Crystal; Symmetry; Method; Formation enthalpy [eV/atom]
monoclinic Al2B4N5As; Cm; rVV10; -0.8
orthorhombic MnCoPdCu; Pmm2; MACE-MPA-0 (machine-learned potential); 0.0